| crystal | system | functional | zero-point energy [eV] |
|---|---|---|---|
| gaseous CF3CH=CF2⁻ | doublet, anion of: 1,1,3,3,3-pentafluoropropene | ωB97X-D3(BJ) | 1.039 |
| gaseous GeHBr2 | name: dibromogermyl radical | ωB97X-D3(BJ) | 0.250 |